- In2Al2AsSb3 in Pm, No. 6, neutral aluminum-on-indium antisite defect (site 4 of 4), 32-atom cell: HSE06 hybrid DFT calculated largest gap near E_F 1.033 eV, calculated energy of the lowest unoccupied state relative to the highest occupied state 1.033 eV